- Si0.5Ge0.5(100)(2×1) at 1 ML H coverage (one H on each dimer atom), reaction aniline → NHPh* + H* (by N-H scission, opening one of the surface's Si-Ge bonds), 1.22 nm² periodic slab, gas held at 10 Pa: transition-state theory on optB88-vdW//r2SCAN+rVV10 (remark: r2SCAN+rVV10 missed its lab check on sticking probabilities; one random arrangement of the alloy) Arrhenius activation energy for reaction from the adsorbed state (250 °C) 0.85 eV, log10 of the rate constant from the adsorbed state in s⁻¹ at 250 °C 3.0, log10 k_r (reverse reaction, k_r in s⁻¹) at 250 °C 2.7, lg(r_f / s⁻¹) per site, reverse reaction excluded, T = 250 °C -4.9
- HfF4(100) plus one HfF4 unit, reaction HfCl4* → HfCl4(g) at the added Hf atom (originally bonded to 6 F), simulation cell with a 1.52 nm² cross-section parallel to the surface: rev-vdW-DF2//r2SCAN+rVV10 (remark: not checked against measurements; a state may be metastable) etch product desorption energy 1.08 eV
- In-Ga-Zn oxide (amorphous, 1:3:2 metal atomic ratio), Ga atom (bonded to 4 O; 3.75 Å from the defect) at an O vacancy holding one H (charge +1; as H on metal; the missing O was bonded to 2 In, 1 Ga and 1 Zn; nearest metals Ga at 1.7 Å, In at 2.1 Å, In at 2.6 Å, Zn at 2.6 Å and Ga at 3.7 Å): LAK on r2SCAN geometries (remark: such values missed their lab check; a learned potential made the glass) ⁷¹Ga quadrupolar coupling constant C_Q -16.9 MHz
- otherwise H-terminated Si(110), reaction SiHCl3(g) → SiCl3* + H* (dissociative adsorption) at two bonded surface atoms (bare Si and bare Si), cell cross-section 1.25 nm² parallel to the surface: HSE06-D3(BJ)//r2SCAN+rVV10 with a CCSD(T) cluster correction (remark: r2SCAN+rVV10 missed its lab check on barriers) activation barrier from the adsorbed state 0.72 eV, relative energy of the transition state (zero = separated reactants) 0.27 eV, reverse reaction barrier 2.60 eV, overall kinetic barrier (largest cumulative energy climb between any state and a later one) 0.72 eV
- α-cristobalite SiO2(101) with 4.9 single silanols per nm², reaction O-SiMe3* + MgCp2 → O-Mg(C5H5)* + Si(C5H5)Me3 (inhibitor's displacement; following O-H* + SiMe3(NMe2) → O-SiMe3* + HNMe2; the grafted Si is bonded to one O of the surface), 1.63 nm² cell: ωB97M-V//r2SCAN+rVV10 (remark: not checked against measurements) activation barrier from the adsorbed state 2.47 eV, relative energy of the transition state (zero = separated reactants) 1.52 eV, backward barrier from the adsorbed products 1.79 eV, overall barrier height, largest energy difference between any state and a later, higher one, counting desorption 2.47 eV
- gas-phase dissociation norbornadiene⁺ → C7H7 (SMILES C1=CC2C=C[C]1C2) + H⁺, parent molecule: bicyclo[2.2.1]hepta-2,5-diene: ωB97M-V//ωB97X-D3(BJ) (remark: not checked against measurements) energy change on dissociation at 0 K 9.97 eV
- N-for-O substitution in amorphous In-Zn oxide with 1 In to every 1 Zn, charge +1, as N bonded to an O, with O bonded to Zn at 2.08 Å, In at 2.10 Å, and N bonded to Zn at 2.15 Å, In at 2.23 Å, In at 2.26 Å: r2SCAN (remark: a learned potential made the glass; the holes would rather be in the valence band) O-N bond length 1.554 angstrom, harmonic frequency of the defect's highest localized mode with the host clamped 704 1/cm, net Bader charge of that oxygen atom -0.89 e, net Bader charge of that nitrogen atom -0.84 e
- hydroxylated ZrO2(-111) in the monoclinic phase, with 4.5 bridging OH/nm², tricarbonyl(trimethylenemethane)ruthenium adsorbed on a full inhibitor layer of butanethiol (bound by BuSH + OH* → C4H9S* + H2O; 3.0 per nm²), less one molecule per cell,, 1.33 nm² periodic slab, gas held at 10 Pa: transition-state theory on optB88-vdW//r2SCAN+rVV10 (remark: not checked against measurements; with estimated vibrations) common logarithm of the fraction of sites occupied by the intact molecule at equilibrium at 250 °C, disregarding reactions -3.3
- gaseous GaCl(NEtMe), name: chloro(ethylmethylamido)gallium: ωB97X-D3(BJ) Hirshfeld partial charge on gallium 0.37 e, Hirshfeld partial charge on chlorine -0.25 e, q_Hirshfeld(NEtMe) -0.12 e, Hirshfeld spin density on Ga 0.72, Hirshfeld spin density on Cl 0.13, Hirshfeld spin population (N_α − N_β) of the N(Et)Me group 0.15
- clean (100) face of TiN versus amorphous Si3N4 carrying 4.3 NH2 and 4.3 NH groups per square nanometer, initial uptake of (1-ethyl-1,4-cyclohexadiene)(ethylbenzene)ruthenium after the inhibitor pyridine (100 Pa; a full layer wherever it stays), precursor supplied at 10 Pa: transition-state theory on optB88-vdW//r2SCAN+rVV10 (no better than guessing on published processes) (remark: r2SCAN+rVV10 missed its lab check on sticking probabilities; first steps on ideal surfaces, not a film's selectivity; one patch of a glass that a learned potential made; the limits are for a further step that takes 1 s or no time; the slab has a lower form; this approach missed its lab check on selectivity; uptake on Si3N4 is rough; uptake on TiN(100) may be too low) lower bound on log₁₀(r_TiN(100)/r_Si3N4) at 150 °C -58.1, lower bound on log₁₀(r_TiN(100)/r_Si3N4) at 250 °C -46.7, lower bound on log₁₀(r_TiN(100)/r_Si3N4) at 350 °C -39.0, upper estimate of the log10 relative uptake rate, TiN (100) versus Si3N4, at 150 °C -51.5, upper estimate of the log10 relative uptake rate, TiN (100) versus Si3N4, at 250 °C -42.9, upper estimate of the log10 relative uptake rate, TiN (100) versus Si3N4, at 350 °C -36.9
- amorphous In-Ga-Zn oxide (In:Ga:Zn = 1:3:6), Ga atom (bonded to 5 O; 2.79 Å from the defect) at interstitial H (charge -1; as a hydroxyl; nearest metals Zn at 2.5 Å, Zn at 2.6 Å, Zn at 2.7 Å, Ga at 2.8 Å and Ga at 2.8 Å): r2SCAN (remark: not checked against measurements; a learned potential made the glass; metals trap two of the electrons, and in HSE06 such forms are almost never as stable as charge +1; without the cell's charged background, about 0.2 eV higher per unit of positive charge; with the core hole its sign may differ) initial-state chemical shift of the Ga 1s binding energy from its mean in the defect-free film 0.11 eV, Ga 1s binding energy shift in the initial-state approximation, relative to the same atom without the defect 0.08 eV
- reaction [Pd(H2O)4]²⁺ + C3H4N2 ⇌ [Pd(C3H4N2)(H2O)3]²⁺ + H2O in aqueous solution, ligand, in any protonation state: pyrazole: ωB97M-V/SMD//B3LYP-D4 with no outer waters (remark: this method missed its lab check; the method's mean absolute error on like measurements is 8.1 log units) log stability constant (log₁₀ K) at 25 °C 10.2, ΔG°_rxn(25 °C) -58.3 kJ mol⁻¹
- O vacancy complexed with added hydrogen near the interface of a HfO2 film with its Si(001) substrate, 0.3 Å into the amorphous HfO2 from interface 1, the upper (001) face of Si against HfO2: HSE06 (remark: one site in one model; a metastable level; this method missed its lab check) E(0/-1) − E_V, with E_V of Si 0.62 eV
- the reaction Ti(CH3)2* → Ti(CH3)* + CH3* on Si-terminated C54-TiSi2(111): optB88-vdW//rev-vdW-DF2 (remark: the same calculation in rev-vdW-DF2 missed its lab check; the saddle is mainly another motion than the bond's breaking) activation energy from the adsorbed reactant 0.56 eV
- In-Ga-Zn oxide (amorphous, 3:2:1 metal atomic ratio), In atom (bonded to 6 O at 2.06 to 2.41 Å) (the higher in coupling of 2 such), melt-quench model no. 2, without defects: HSE06 on r2SCAN geometries (remark: such values missed their lab check, which had only other elements; a learned potential made the glass) ¹¹⁵In quadrupolar coupling constant C_Q 280 MHz
- polar orthorhombic HfO2 (space group 29) with a cation-site Si fraction of 6.25%, (001) film, -2% biaxial strain, one Hf30Si2O64 SQS: r2SCAN+rVV10 average Born effective charge of Si 4.22 e, average Born effective charge of Hf 5.19 e, average Born effective charge of O -2.56 e
- splitting of adsorbed CH2NH2 into adsorbed CHNH2 and one hydrogen adatom on the silicon-terminated (210) face of HfSi (axis lengths b < c < a): r2SCAN+rVV10//rev-vdW-DF2 (remark: not checked against measurements) energy of reaction with all species adsorbed separately -0.24 eV
- O interstitial in an Ru(0001)/amorphous Al2O3/Ru(0001) stack, 1.4 Å from the terminating plane of the electrode at interface 2, density per area 10.5×10¹³ cm⁻²: LAK (remark: one site in one model; only its sign was checked against measurements) shift of the metal/oxide barrier for electrons (positive toward higher effective work function) -0.05 eV
- monoclinic HfO2, H_i-La_Hf pair, charge +1, spin 1/2, about C1 symmetry, nucleus: Hf with 7 O at 2.02 to 2.28 Å, 3.91 Å from the atom with the most spin: HSE06 (remark: the isotropic part lacks core polarization) isotropic component of the ¹⁷⁷Hf hyperfine tensor 4.54 MHz, ¹⁷⁷Hf anisotropic hyperfine parameter b (A∥ = a + 2b) 3.30 MHz
- formation of the IrF4⁺/F⁻ ion pair in electron collisions with free IrF5 molecules: CCSD(T)//ωB97X-D3(BJ) (remark: not checked against measurements; a ground state's spin is unsure) thermodynamic threshold energy at 0 K 10.65 eV
- δ-NbH2, structure optimized with r2SCAN: LAK + Boltzmann transport with a constant relaxation time (remark: the same calculation in r2SCAN missed its lab check on Hall coefficients for a constant mean free path) ordinary low-field Hall coefficient R_H at 295 K (negative for electrons) -1.73 ×10⁻¹⁰ m³/C
- CH3OH(ads) → CH3O(ads) + H(ads) on NiSi(010) (Ni/Si termination, b < a < c): harmonic transition-state theory on rev-vdW-DF2 (remark: this method missed its lab check on barriers) log10 of the rate constant of the forward reaction in s⁻¹ at 200 °C 12.6, log10 of the rate constant of the forward reaction in s⁻¹ at 300 °C 12.7, log10 of the rate constant of the forward reaction in s⁻¹ at 400 °C 12.7, log10 of the reverse rate constant in s⁻¹ at 300 °C, per site at unit coverages 3.5, reactive sticking coefficient at 300 °C (log10) 0.0
- the aqueous cleavage of the Si-O bond of Si(OSiH3)(OH)2-OSiH3 (a cluster model of SiO2) by water (helped by F⁻), 3 further explicit waters, etchant at 1 mol/L, associative path: ωB97M-V/C-PCM//B3LYP-D4 (remark: this method missed its lab check) ΔG(separated reactants → adduct IM3) at 25 °C 61.9 kJ mol⁻¹, G(TS4) − G(separated reactants) for Si-O cleavage at 25 °C 65.6 kJ mol⁻¹, ΔG(separated reactants → product complex) at 25 °C 14.2 kJ mol⁻¹
- vapor-phase elimination of atomic F from YFCl2 to give YCl2: ωB97M-V//ωB97X-D3(BJ) (remark: not checked against measurements) energy required to break the bond at T = 0 K 6.83 eV
- the reaction TaCp(CO)4(g) + 3 Al(C2H5)3(g) → Al3Ta(s) + CpH(g) + 9 C2H4(g) + 4 CO(g) + 4 H2(g): ωB97M-V with measured sublimation enthalpies and rev-vdW-DF2's formation energy of the solid (remark: this method missed its lab check) ΔH_rxn(298 K) 8.41 eV
- gaseous SiH3(NHtBu), name: (tert-butylamino)silane: ωB97X-D3(BJ) vibrational zero-point energy 4.483 eV
- rutile TiO2 with 1 Mg_Ti and 1 V_O per 8-f.u. cell, most stable configuration found, (101)-oriented film pseudomorphic on RuO2, P1 symmetry: r2SCAN+rVV10 (remark: not checked against measurements; for one orientation of the dopants) elastic strain energy relative to the stress-free state 19.9 meV per formula unit, mean in-plane stress σ_∥ (tension positive) -5.6 GPa, imposed in-plane lattice strain via the basal cell edge (+ = tensile) -2.88 %, in-plane strain ε_c imposed through lattice constant c (tensile > 0) 4.16 %
- O-transfer step from adsorbed CH2C(C)C(C)CH2O to the Ru(0001) surface, CH2C(C)C(C)CH2O* → CH2C(C)C(C)CH2* + O*: rev-vdW-DF2 d_TS(C-O), breaking bond 1.99 angstrom, imaginary frequency of the transition state (magnitude, rigid slab) 391 1/cm, total net Bader charge of the adsorbed species in the TS geometry -1.67 e, ZPE difference between transition state and initial state -0.06 eV
- vapor-phase elimination of atomic Br from CH2Br to give CH2: B2GP-PLYP-D3(BJ)//ωB97X-D3(BJ) (remark: not checked against measurements) energy required to break the bond at T = 0 K 3.33 eV
- silicon substituting for gallium together with added hydrogen near the amorphous Al2O3/amorphous InGaZnO4 interface, within non-crystalline InGaZnO4, 2.1 Å from interface no. 1: HSE06 (remark: one site in one model; not checked against measurements) reaction energy of passivation with H2 as the atomic reservoir, E_F at midgap of amorphous InGaZnO4 (negative if exothermic) -2.45 eV
- beta-SiC, B_C center, N_defect = 1e20 cm^-3, charge state -1, free-carrier scattering omitted: HSE06 (partly with r2SCAN force constants) + T-matrix and Boltzmann transport (remark: the same calculation in r2SCAN missed its lab check on dopants that give free carriers; the change in the bonds probably reaches beyond the atoms calculated) average phonon-defect scattering rate at 2 THz due to the mass difference only 0.00012 ns⁻¹, average phonon-defect scattering rate at 3 THz due to the mass difference only 0.00062 ns⁻¹, average phonon-defect scattering rate at 4 THz due to the mass difference only 0.0020 ns⁻¹, average phonon-defect scattering rate at 6 THz due to the mass difference only 0.012 ns⁻¹, average phonon-defect scattering rate at 8 THz due to the mass difference only 0.051 ns⁻¹, average phonon-defect scattering rate at 12 THz due to the mass difference only 0.083 ns⁻¹
- hexagonal La2O3 (P-3m1), vacancy of La next to a vacancy of O, charge -2, spin 1/2, on the O site with 4 La at a mean 2.39 Å, about Cs symmetry: DD-PBE0 on HSE06 geometries spin population summed over all La atoms 0.68 electrons, spin population summed over all O atoms 0.32 electrons